First-principles data

1. OH-terminated amorphous SiO2 (4.1 OH nm⁻²), tricarbonyl(trimethylenemethane)ruthenium adsorbed on a full inhibitor layer of pivalic acid (bound by tBuCOOH + OH* → C5H9O2* + H2O; 2.8 per nm²), less one molecule per cell,, slab cell with a surface area of 1.45 nm²: transition-state theory on optB88-vdW//r2SCAN+rVV10 (remark: not checked against measurements; one patch of a glass that a learned potential made; the slab has a lower form; with estimated vibrations) Arrhenius E_des for intact molecular desorption at 250 °C 0.85 eV, log10[k_des,mol (s⁻¹)] at 150 °C 7.4, log10[k_des,mol (s⁻¹)] at 250 °C 9.4, log10[k_des,mol (s⁻¹)] at 350 °C 10.7
2. OH-terminated amorphous Al2O3 (7.2 OH nm⁻²), MoCl5 adsorbed on a full inhibitor layer of methanesulfonic acid (bound by MeSO3H + OH* → CH3SO3* + H2O; 3.6 per nm²), less one molecule per cell,, slab cell with a surface area of 1.11 nm²: transition-state theory on HSE06-D3(BJ)//r2SCAN+rVV10 (remark: not checked against measurements; one patch of a glass that a learned potential made; the adsorbed precursor has a lower state, perhaps behind a barrier; the slab has a lower form; with estimated vibrations) Arrhenius E_des for intact molecular desorption at 400 °C 1.13 eV, log10[k_des,mol (s⁻¹)] at 250 °C 6.4, log10[k_des,mol (s⁻¹)] at 400 °C 8.9, log10[k_des,mol (s⁻¹)] at 550 °C 10.4
3. a-Si3N4 with 4.3 NH2/nm² and 4.3 NH/nm², tris(acetylacetonato)ruthenium adsorbed, slab cell with a surface area of 2.33 nm²: transition-state theory on HSE06-D3(BJ)//r2SCAN+rVV10 (remark: not checked against measurements; one patch of a glass that a learned potential made; the slab has a lower form) Arrhenius E_des for intact molecular desorption at 250 °C 1.21 eV, log10[k_des,mol (s⁻¹)] at 150 °C 5.9, log10[k_des,mol (s⁻¹)] at 250 °C 8.7, log10[k_des,mol (s⁻¹)] at 350 °C 10.5, log10[k_des,mol (s⁻¹)] at 450 °C 11.9
4. bare Mo(110) surface, MoCl5 adsorbed on a full inhibitor layer of phenol (bound by phenol → C6H5O* + ½ H2; 2.6 per nm²), slab cell with a surface area of 1.54 nm²: transition-state theory on optB88-vdW//r2SCAN+rVV10 (remark: not checked against measurements; each molecule is taken to wait as the bound ion; the adsorbed precursor is ionized, so this holds only at about one per cell; with estimated vibrations) Arrhenius E_des for intact molecular desorption at 400 °C 1.28 eV, log10[k_des,mol (s⁻¹)] at 250 °C 4.5, log10[k_des,mol (s⁻¹)] at 400 °C 7.2, log10[k_des,mol (s⁻¹)] at 550 °C 9.0
5. bare amorphous HfO2, tetrakis(dimethylamido)hafnium adsorbed, 1.19 nm² cell: transition-state theory on optB88-vdW//r2SCAN+rVV10 (remark: not checked against measurements; one patch of a glass that a learned potential made; the adsorbed molecule has a nearly broken bond) Arrhenius E_des for intact molecular desorption at 250 °C 3.53 eV, log10[k_des,mol (s⁻¹)] at 150 °C -18.7, log10[k_des,mol (s⁻¹)] at 250 °C -10.7, log10[k_des,mol (s⁻¹)] at 350 °C -5.2, log10[k_des,mol (s⁻¹)] at 450 °C -1.3
6. bare W(110) surface, tetrakis(dimethylamido)hafnium adsorbed on a full inhibitor layer of 2,2,6,6-tetramethyl-3,5-heptanedione (enol) (bound by Hthd → C11H19O2* + ½ H2; 1.3 per nm²), less one molecule per cell,, slab cell with a surface area of 1.48 nm²: transition-state theory on rev-vdW-DF2//r2SCAN+rVV10 (remark: not checked against measurements; with estimated vibrations) Arrhenius E_des for intact molecular desorption at 250 °C 2.80 eV, log10[k_des,mol (s⁻¹)] at 150 °C -9.7, log10[k_des,mol (s⁻¹)] at 250 °C -3.3, log10[k_des,mol (s⁻¹)] at 350 °C 1.0
7. bare Ru(0001) surface, tricarbonyl(2,3-dimethylbutadiene)ruthenium adsorbed on a full inhibitor layer of bis(dimethylamino)dimethylsilane (bound by SiMe2(NMe2)2 → SiC6H17N2* + ½ H2; 1.9 per nm²), less one molecule per cell,, slab cell with a surface area of 1.57 nm²: transition-state theory on optB88-vdW//r2SCAN+rVV10 (remark: not checked against measurements; with estimated vibrations) Arrhenius E_des for intact molecular desorption at 250 °C 3.03 eV, log10[k_des,mol (s⁻¹)] at 150 °C -16.3, log10[k_des,mol (s⁻¹)] at 250 °C -9.4, log10[k_des,mol (s⁻¹)] at 350 °C -4.7